crystal & symmetry & system & theory & min. optical phonon freq. at Γ (imag. as negative) [cm-1] \\
\hline
ordered In$_{0.5}$Al$_{0.5}$As$_{0.5}$Sb$_{0.5}$ & Pmm2, no. 25 & +1% biaxial strain in the (001) plane, other dimensions held & DFT-PBE & 59.50 \\